First-principles data

With optB86b-vdW, we obtain for monoclinic HfPt2Se5Te (space group Cm) an electron band mass of 0.79 m_0.
Calculations on Ba4Hf3SnO12 (space group P4/mmm) with AK13 yield an electron band mass of 0.62 m_0.
With DFT-PBEsol, we obtain for Zn4SSeTe2 (space group R3m) an electron band mass of 0.09 m_0.
Calculations on ScCu3In2O6 (space group P-3m1) with DFT-r2SCAN yield an electron band mass of 0.54 m_0.